First-principles data

MgY3N (Pm-3m) by PBEsol+SOC → volume 22.4 Å³ per atom
Ga5B2As4Sb3 (R3m) by r2SCAN → volume 22.5 Å³ per atom
VPd2Pt (P4/mmm) by HSE06 → volume 14.7 Å³ per atom
NbOsSb (F-43m) by PBEsol → volume 19.5 Å³ per atom